Formula & Symmetry & Case & Method & Remark & Highest phonon wavenumber at q = 0 (without LO–TO splitting) [cm-1] \\
\hline
enargite Cu₃AsS₄ & - & (100) biaxial strain, ε∥ = +1%, ε⊥ = 0 & DFT (r2SCAN) & without LO-TO splitting & 337 \\
Bi₂ZrCa & R3̄m & - & hybrid DFT (HSE06) & without LO-TO splitting & 182 \\